Calculated properties

Within r2SCAN+rVV10, tetragonal ZrO2:Sr,W (P42/nmc, 3.12% Sr and 3.12% W relative to all cations) (stress-free, one quasi-random Zr30SrWO64 cell) (remark: not checked against measurements) is found to have a Hill bulk modulus of 174 GPa and a Hill shear modulus of 63 GPa. gaseous ZrCp(OH) (name: (cyclopentadienyl)(hydroxo)zirconium) was studied in B2GP-PLYP-D3(BJ)//ωB97X-D3(BJ) (remark: the singlet is spin-contaminated, so the true gap is probably about twice this), where its electronic energy of the singlet relative to the triplet equals 0.14 eV. the gas-phase reaction Zn(NHtBu)2 → Zn(NH2)(NHtBu) + Me2C=CH2 was studied in transition-state theory on ωB97M(2)//PBE0-D3(BJ) (remark: not checked against measurements), where its log10 of the high-pressure rate constant in s⁻¹ (200 °C) equals -17.1, its log10 of the high-pressure rate constant in s⁻¹ (300 °C) equals -11.7 and its log10 of the high-pressure rate constant in s⁻¹ (400 °C) equals -8.0. the reaction Ti(N(CH3)2)2* + H* → Ti(N(CH3)2)* + HN(CH3)2* on Si-terminated C54-TiSi2(111) was studied in RPBE//rev-vdW-DF2 (remark: this method puts whole depositions too far uphill), where its reaction energy (each species adsorbed separately) equals -0.23 eV. Within HSE06 on r2SCAN+rVV10 geometries, Sr2TiO4:Hf (Ruddlesden-Popper structure, 1 Hf in place of Ti per 4 f.u.) (stress-free, space group P4/m) (remark: not checked against measurements) is found to have a computed band gap of 3.5 eV. Within harmonic transition-state theory on optB88-vdW//rev-vdW-DF2, the reaction CHCO* → CH* + CO* on Ir(111) (remark: the same calculation in rev-vdW-DF2 missed its lab check on barriers) is found to have a log10 of the forward rate constant in s⁻¹ (200 °C) of 9.2, a log10 of the forward rate constant in s⁻¹ (300 °C) of 9.9, a log10 of the forward rate constant in s⁻¹ (400 °C) of 10.4 and a log10 of the backward rate constant in s⁻¹ (300 °C, per site at unit coverages) of -2.1. Within PBEsol on HSE06 geometries, a zirconium-site vacancy (V_Zr) in zircon (ZrSiO4) (charge +1, spin 1/2, about C1 symmetry, nucleus: Zr with 8 O at 2.00 to 2.38 Å, 2.38 Å from the atom with the most spin) (remark: the state is in doubt; the isotropic part is numerically unsure by about 3 MHz; the isotropic part lacks core polarization) is found to have an isotropic ⁹¹Zr hyperfine coupling a of 6.24 MHz. Within PBEsol ΔSCF on r2SCAN+rVV10 geometries, a surface Mo atom (bonded to O and 9 Mo, and to N and 2 F of the adsorbate; 0.9 Å below the adsorbate-free surface's top heavy atom) beside reacted NF3 (split into N (on Mo) and 3 × F (on Mo)) on Mo(110) slab with a p(2×1) array of O adatoms in threefold-coordinated hollows (½ monolayer) (coverage 0.89 per nm²) (remark: its lab check passed, but had no case like this; other products may be lower) is found to have a core-level Mo 3d5/2 binding energy (from the Fermi level, calibrated to one measured line) of 228.59 eV and a core-level Mo 3d5/2 binding-energy shift (relative to the substrate's own line) of 0.69 eV. Within B2GP-PLYP-D3(BJ)//ωB97X-D3(BJ), the gas-phase ion-pair formation e⁻ + Rh(EtCp)(C2H4) → Rh(EtCp)⁻ + C2H4⁺ + e⁻ (remark: not checked against measurements) is found to have a thermochemical threshold energy at 0 K of 11.92 eV. Within HSE06 + Boltzmann transport with a constant mean free path, BaPtSi3 in I4mm, no. 107 (r2SCAN structure) (remark: the same calculation in r2SCAN missed its lab check) is found to have an ordinary weak-field Hall coefficient at 295 K (negative if electron-like) (field along a) of 0.914 ×10⁻¹⁰ m³/C, an ordinary weak-field Hall coefficient at 295 K (negative if electron-like) (field along c) of 3.25 ×10⁻¹⁰ m³/C and an ordinary weak-field Hall coefficient at 295 K (negative if electron-like) (averaged over directions) of 1.69 ×10⁻¹⁰ m³/C. Fe on Ru's site in RuAl in Pm-3m was studied in RPBE on r2SCAN geometries (remark: not checked against measurements), where its solution energy (against bulk Fe and bulk Ru) equals 0.50 eV. Within r2SCAN+rVV10, the reaction [C2H3O2]* + Hf(OiPr)4 → OiPr* + [C2H3O2]Hf(OiPr)3 (Hf(OiPr)4 = tetraisopropoxohafnium) at a full inhibitor layer of acetic acid (bound by AcOH + NH2* → C2H3O2* + NH3; 4.3 per nm²), less one molecule per cell, on amorphous Si3N4 with 4.3 NH2 and 4.3 NH per nm² (1.16 nm² cell) (remark: not checked against measurements; its edge-sharing tetrahedra may be unusually reactive; one patch of a glass that a learned potential made; the slab has a lower form) is found to have a reaction energy (from the separated reactants to the adsorbed products) of -1.32 eV and a reaction energy (from the separated reactants to the separated products) of -0.50 eV.